At the r2SCAN level, Y migration by the vacancy mechanism in zinc-blende GaAs (F-43m) (path: the lowest for long-range travel, on Ga's site, paired with a vacancy of Ga, charge -3) (remark: this method missed its lab check) shows a lowest principal component of the activation elastic dipole tensor, transition state minus the orientation average of the ground state (positive if the crystal expands) of -6.5 eV, an intermediate principal value of the saddle-point elastic dipole tensor relative to the orientation-averaged ground state (positive = expansive) of 3.1 eV and a max. principal value of the migration dipole tensor, transition state minus orientational average of the ground state (> 0 for expansion) of 4.8 eV. At the r2SCAN+rVV10//rev-vdW-DF2 level, AlHI(a) → AlH(a) + I(a) on Al$_{3}$Sc(111)-Al/Sc (remark: the same calculation in rev-vdW-DF2 missed its lab check) shows an activation energy (E$_{a}$) relative to the adsorbed reactant state of 0.11 eV. At the r2SCAN level, Mo substituting for Si at the coincidence interface of tetragonal MoSi2(110) with Si-terminated 3C-SiC(111) (one antisite atom per 0.71 nm², 4:9 coincidence of surface cells, 0.1° rotation, SiC strained by -2% and -2.3%) (remark: this method missed its lab check; an idealized interface, with no sites tried inside the SiC; includes a transfer of charge that parted faces wouldn't have) shows a Rice–Wang ΔW per antisite atom segregated to the SiC fracture surface (negative if embrittling) of 2.14 eV and a change in the work of separation per unit area, antisite atom on the SiC fracture surface of 0.48 J m-2. According to HSE06 on r2SCAN+rVV10 geometries, monoclinic (P21/c) ZrO2 with La on 6.25% of the cation sites and Nb on 6.25% of the cation sites (stress-free, one quasi-random Zr28La2Nb2O64 cell) (remark: not checked against measurements) has a calculated band gap (counting any defect levels) of 4.58 eV.